Calculated properties

CuIrGeS4 [Imma], neutral Cu vacancy, 28-atom cell, from the pure elements | r2SCAN+D3(BJ)-ATM | defect formation energy: 1.27 eV
Sn2S3Se [P-1] | r2SCAN+D3(BJ) (remark: doubtful: differences from other cells or methods may come from unequal k-meshes, smearings or other settings) | hole conductivity effective mass (directional harmonic mean): 1.754 mₑ
Zn2MgSe2Te(010) surface [Cm], 6.2 Å film | MS0 (remark: doubtful: it includes the strain energy of another functional's geometry) | E_surf: 0.41 J/m²
Cr4CoCuS8 [F-43m], Vac(Cr)^× center, 28-atom cell, from the pure elements | DFT (r2SCAN) | defect formation energy: 4.73 eV